Computed values

rev-vdW-DF2 run on Pt5PdGe2Si (space group Amm2) finished: ΔH_f = -0.42 eV/atom
MACE-MPA-0 (machine-learned potential) run on Sc₂SSe₂ (space group P6̄m2, hexagonal) finished: ΔH_f = -1.53 eV/atom